compound  space group  system  theory  remark  result
methylated amorphous SiO2 with 2.8 Si-CH3/nm² and 1.4 OH/nm² (model of SiOCH)  -  reaction O-[C5H10F3Si]* + Ru(EtCp)2 → O-Ru(EtCp)* + [C5H10F3Si]EtCp (Ru(EtCp)2 = bis(ethylcyclopentadienyl)ruthenium) at a full inhibitor layer of (dimethylamino)dimethyl(3,3,3-trifluoropropyl)silane (bound by SiMe2(C2H4CF3)(NMe2) + H* → SiC5H10F3* + C2H7N; 0.7 per nm²), cell footprint 1.45 nm²  optB88-vdW//r2SCAN+rVV10  not checked against measurements; one patch of a glass that a learned potential made; the slab may have a lower form  ΔE, separated reactants → adsorbed products 2.04 eV; reaction energy between isolated reactants and isolated products 3.49 eV
neutral S atom interacting with a neutral Ru atom in vacuum  -  Φ = V/V_C, with V_C the bare-nucleus Coulomb repulsion, lowest electronic state found  scalar-relativistic r2SCAN  not checked against measurements  screening function at an interatomic distance of 0.25 Å 0.188; screening function at an interatomic distance of 0.3 Å 0.149; screening function at an interatomic distance of 0.35 Å 0.121; screening function at an interatomic distance of 0.4 Å 0.0974; screening function at an interatomic distance of 0.45 Å 0.0781; screening function at an interatomic distance of 0.5 Å 0.0636
dissociation of adsorbed O2 into 2 O adatoms on Ru(0001) at a Cp coverage of 1.3 nm⁻²  -  1.59 nm² of surface per periodic cell  RPBE//rev-vdW-DF2  an adsorbed state may be short-lived; it may split as it lands  activation energy from the adsorbed reactant 0.02 eV
asymmetric 48° grain boundary (0 -1 0)/(3 -2 0) in δ-Ni2Si  -  -  r2SCAN + Landauer transport  this method missed its lab check on pure metals' clean boundaries; may depend on the cell's size; may not be converged  areal resistance 1.68 fΩ m²; R̄ (incident from (0 -1 0) grain) 51.4 %; R̄ (incident from (3 -2 0) grain) 53.4 %; Landauer conductance per unit area 0.3113 ×10¹⁵ S/m²
near-interface Si dangling bond with three C back-bonds at Al2O3/4H-SiC(0001)  -  0.8 Å into the 4H-SiC from interface 1, the Si face, (0001), of 4H-SiC against Al2O3, total charge 0, reaction: Si• + HF → Si-F + H  RPBE  one path at one site in one model; a route with other bond changes is lower; not checked against measurements  apparent reaction barrier measured from the isolated neutral dangling bond and gaseous HF 1.08 eV
NH3* → NH2* + H* on Mo(110) precovered with 12.5 CO/nm²  -  1.12 nm² of surface per periodic cell  harmonic transition-state theory on rev-vdW-DF2  this method missed its lab check on clean surfaces' barriers  log₁₀ of the forward rate constant k_f (s⁻¹) at 200 °C 2.7; log₁₀ of the forward rate constant k_f (s⁻¹) at 300 °C 4.5; log₁₀ of the forward rate constant k_f (s⁻¹) at 400 °C 5.7
O-site vacancy in 1:1 In:Zn amorphous oxide (cation atomic ratio)  -  model 3 (162 atoms/cell)  HSE06 (relaxed in HSE06)  a learned potential made the glass; not checked against measurements; the RPA puts such levels lower in energy  defect level +2/0 below E_C (positive = below the CBM), with each charge state at its minimum-energy site -0.47 eV
the gas-phase ion-pair formation e⁻ + SiFClBr2 → SiFClBr⁺ + Br⁻ + e⁻  -  -  r2SCAN-D4//ωB97X-D3(BJ)  not checked against measurements  E_th (thermochemical, 0 K) 8.71 eV
zinc interstitial in amorphous Al2O3  -  ε_F = E_g/2, referenced to the VBM  r2SCAN  not checked against measurements; a learned potential made the glass  thermodynamically stable charge state 2 e
the reaction Al(CH3CH(CH2)CH3)(CH3CH(CH3)O)* → Al(CH3CH(CH2)CH3)* + CH3CH(CH3)O* on Al-terminated γ-TiAl(110)  -  -  rev-vdW-DF2  -  length of the breaking Al-O bond in the transition state 2.93 Å; rigid-slab imaginary frequency at the first-order saddle point, given as a positive number 50 cm^-1; ZPE correction to E_a,fwd -0.02 eV
a Si dangling bond (backed by three Si) near the interface of SiO2 on Si(001) (model 3)  -  0.8 Å into the Si from interface 2, total charge +1, reaction: Si-H + H on an anion → bare Si + H2  HISS + transition-state theory with a kT/h prefactor  one path at one site in one model; the H2 is bound to the site; the same calculation in HSE06 missed its lab check  log10 k_r (s⁻¹, ZPE-corrected, T = 125 °C) 9.1; log10 k_r (s⁻¹, ZPE-corrected, T = 400 °C) 10.9
polar Pca2₁ phase of Hf0.5Zr0.5O2 with 3.12 cat.% Mg and compensating vacancies on 1.56% of O sites  -  (111) film, +3% biaxial strain, Zr16Hf15MgO63 SQS cell, single domain, axis 1 = long axis, axis 3 ∥ P (fluorite reference)  LDA  not checked against measurements  piezoelectric constant e33 -1.13 C m⁻²; piezoelectric constant e31 -1.73 C m⁻²; piezoelectric constant e32 -1.64 C m⁻²; piezoelectric constant e15 -0.26 C m⁻²; piezoelectric constant e24 0.97 C m⁻²
clean Si(111)-2×2 with adatoms  -  gain peak (mostly the Si-H stretch of SiH bonded to four Si) in the infrared difference spectrum (after less before, reacting groups only, field normal to the surface, 20 cm-1 line width) of the step BH3(g) → BH2* + H* (at an adatom and the nearest rest atom (bare Si and bare Si)), cell covering 1.5 square nanometres  r2SCAN+rVV10  not checked against measurements; this method's intensities are noisy on Si and Ge, and weak ones by twofold or more; the product may have lower forms  IR intensity gained per cell (single-line equivalent at equal height) 60 km/mol
amorphous HfF4  -  reaction Hf* + 4 F* + 2 SiBr4(g) → Hf vacancy + HfF2Br2(g) + 2 SiFBr3(g) at a top Hf atom (originally bonded to 6 F), simulation cell with a 1.39 nm² cross-section parallel to the surface  ωB97M-V//r2SCAN+rVV10  r2SCAN+rVV10 missed its lab check on which materials etch; one site of one small amorphous model  energy of the overall reaction per atom removed 2.35 eV
gaseous iPr-amd  -  name: the neutral radical of the N,N'-diisopropylacetamidinato ligand  ωB97X-D3(BJ)  -  shortest C–H bond length 1.097 Å; maximum C–H bond length 1.105 Å; length of the shortest C-C bond 1.517 Å; d_max(C–C bond) 1.528 Å; shortest C–N bond length 1.321 Å; maximum C–N bond length 1.455 Å
TiN  Fm-3m  interstitial I, I takes a site of N and pushes that atom out, under 1 bar each of HI and H2, if no compound forms  PBEsol on rescaled r2SCAN geometries  not checked against measurements; the small cell strains the interstitial, raising its energy  base-10 logarithm of the solid solubility of iodine at 100 °C in atoms per matrix atom -199.0; base-10 logarithm of the solid solubility of iodine at 400 °C in atoms per matrix atom -112.6; base-10 logarithm of the solid solubility of iodine at 800 °C in atoms per matrix atom -72.5
amorphous HfO2 between TaN(001) electrodes  -  N atom (bonded to 5 Ta at 2.13 to 2.34 Å and 1 Hf at 2.63 Å; in the electrode's outer plane) in a stack  r2SCAN ΔSCF  atoms' shifts narrowly missed their lab check; one small model of the interface  Fermi-level-referenced N 1s binding energy (calibrated with one measured line) 397.82 eV; N 1s BE shift vs. the electrode-interior average -0.05 eV
wurtzite AlN with Zn on 6.25% of the cation sites and Mo on 2.08% of the cation sites  -  stress-free, one quasi-random Al44Zn3MoN48 cell  LDA  the same calculation in r2SCAN+rVV10 missed its lab check  ordinary component of the high-frequency dielectric tensor, E ⊥ c 4.84; ε_∞ parallel to c 5.25
first transition state in the aqueous oxidation of the Si-Ge bond of Si(GeH3)(OH)2-GeH3 (a cluster model of SiGe) by peracetic acid  -  3 further explicit waters, etchant at 1 mol/L, multistep oxidation; at this point: Si-O forms and 2 H transfers  B3LYP-D4/C-PCM  -  d(Si–Ge) for the bond to the leaving group 2.409 Å; imaginary frequency magnitude 278 cm^-1; forming Si–O bond distance 2.222 Å; attack angle relative to the bond to the leaving group 78 °
H2 adsorbed on Al/Rh-terminated RhAl(110)  -  -  r2SCAN+rVV10//rev-vdW-DF2  the same calculation in rev-vdW-DF2 missed its lab check  energy of adsorption (negative = exothermic) -0.71 eV
amorphous phase of In-Ga-Zn-O with 2:1:2 cation stoichiometry  -  H atom (neighbours In at 1.84 Å (which has 5 O), In at 2.23 Å (5 O); nearest O at 2.63 and 2.82 Å) at an O vacancy holding one H (charge -1; as H on metal; the missing O was bonded to 2 In and 2 Zn; nearest metals In at 2.2 Å, In at 2.2 Å, Zn at 2.5 Å, Zn at 2.9 Å and Zn at 3.0 Å)  LAK on r2SCAN geometries  such values missed their lab check, which had only other elements; a learned potential made the glass; it may ionize in a larger cell; metals trap two of the electrons, and in HSE06 such forms are almost never as stable as charge +1; includes a lasting rearrangement of the glass  ²H quadrupolar coupling constant (C_Q) 0.035 MHz; quadrupolar asymmetry parameter η_Q 0.73
wurtzite zinc(II) oxide  -  O vacancy, neutral defect, directionally averaged  HSE06 (partly with r2SCAN force constants) + T-matrix and Boltzmann transport  the same calculation in r2SCAN missed its lab check; a lower structure may have been missed; this charge state may not be the stable one  critical defect concentration for a 10% drop in κ_L at 300 K 1.7e+19 cm^-3; critical defect concentration for a 50% drop in κ_L at 300 K 2.9e+20 cm^-3
amorphous phase of In-Ga-Zn-O with 1:3:6 cation stoichiometry  -  Zn atom (bonded to 4 O; 2.89 Å from the defect) at an O vacancy holding two H (charge 0; as two H on metals; the missing O was bonded to 1 In, 1 Ga and 1 Zn; nearest metals Ga at 2.2 Å, Zn at 2.2 Å, In at 2.3 Å, Zn at 3.3 Å and Zn at 3.5 Å)  r2SCAN  such values missed their lab check; a learned potential made the glass  ⁶⁷Zn C_Q -14.1 MHz; quadrupolar asymmetry parameter η_Q 0.40
Ba3Al2Ge2  No. 71  r2SCAN-optimized geometry with lattice parameters a < b < c  r2SCAN  -  average carrier speed at the Fermi level 3.87 ×10⁵ m/s
the reaction HCl* → Cl* + H* on Al-terminated θ-CuAl2(001) precovered with 9.6 Cl per nm²  -  1.46 nm² cell  harmonic transition-state theory on r2SCAN+rVV10//rev-vdW-DF2  the same calculation in rev-vdW-DF2 missed its lab check on clean surfaces' barriers; the surface itself rearranges; the layer has a lower arrangement that the search missed; may include a further rebuilding of the surface  log₁₀ of the forward rate constant k_f (s⁻¹) at 200 °C 6.3; log₁₀ of the forward rate constant k_f (s⁻¹) at 300 °C 7.3; log₁₀ of the forward rate constant k_f (s⁻¹) at 400 °C 8.0
wurtzite-type ZnO with magnesium on 25% of the cation sites, filling adjoining basal planes sequentially  -  Zn36Mg12O48 supercell, zero stress  HSE06  this method missed its lab check  theoretical E_gap (counting any defect levels) 2.94 eV
gallium(III) arsenide (GaAs)  No. 216  ordered substitutional alloy with Sb occupying 1/4 of the As sites, Ga4As3Sb (P-43m), uncharged cell, pure shear stress on (111) along [11-2], other stresses zero  r2SCAN  -  d(Ga–As) of the most stretched bond at shear strain γ = 38.5% 2.575 Å; d(Ga–As) of the most stretched bond at shear strain γ = 42% 2.587 Å
amorphous phase of In-Ga-Zn-O with 5:1:6 cation stoichiometry  -  Zn atom (neighbours O at 1.87, 1.91 and 2.07 Å; nearest metal Ga at 2.79 Å; 1.74 Å from the defect) at an O vacancy (charge +1; the missing O was bonded to 1 In, 1 Ga and 1 Zn; nearest metals Zn at 1.7 Å, Ga at 1.9 Å, In at 2.7 Å, Zn at 3.3 Å and Zn at 3.3 Å)  HSE06 on r2SCAN geometries  not checked against measurements; a learned potential made the glass; it may ionize in a larger cell; the isotropic part lacks core polarization; this form is never the stable one in HSE06  A_iso(⁶⁷Zn) 132 MHz; smallest-magnitude principal value of the ⁶⁷Zn hyperfine tensor 121 MHz; intermediate-magnitude principal component of the zinc-67 hyperfine interaction 125 MHz; principal ⁶⁷Zn HFCC (largest in magnitude) 150 MHz
gaseous Fe(O2CH)  -  name: (formato)iron  B2GP-PLYP-D3(BJ)//ωB97X-D3(BJ)  not checked against measurements  negative-ion vertical detachment energy 1.30 eV
gas-phase reaction WO(OMe)4 → WO(OMe)3 + OMe  -  -  CCSD(T)//PBE0-D3(BJ)  not checked against measurements  bond-breaking enthalpy at 298 K 375.8 kJ/mol
non-crystalline TiO2 with 4.1 surface OH groups per square nanometer  -  reaction [C2H3O2]* + Ru(tmm)(CO)3 → [C2H3O2]Ru(tmm)(CO)2* + CO (Ru(tmm)(CO)3 = tricarbonyl(trimethylenemethane)ruthenium) at a full inhibitor layer of acetic acid (bound by AcOH + OH* → C2H3O2* + H2O; 4.1 per nm²), cell footprint 1.46 nm²  rev-vdW-DF2//r2SCAN+rVV10  not checked against measurements; an unconfirmed saddle; one patch of a glass that a learned potential made  E_TS relative to the separated reactants 1.22 eV; activation barrier from the adsorbed state 1.90 eV
FE Hf0.5Zr0.5O2(111) (Pca2_1) between (111)-oriented copper plates with no voltage across them  -  6 cation planes thick, ordered alloy, fcc Cu strained to fit the film, abrupt single-domain model, polarization counted from cubic fluorite, at the interface that the polarization points away from  r2SCAN+rVV10  not checked against measurements; the electrode is strained by up to 5.7%  2D density of O(film)···Cu(electrode) close contacts 8.8 per nm²; minimum O(film)–Cu(electrode) interatomic distance d_min 1.98 Å; mean contact distance d(O_film–Cu_electrode) 2.08 Å; 2D density of Hf(film)···Cu(electrode) close contacts 15.5 per nm²; minimum Hf(film)–Cu(electrode) interatomic distance d_min 3.08 Å; mean contact distance d(Hf_film–Cu_electrode) 3.38 Å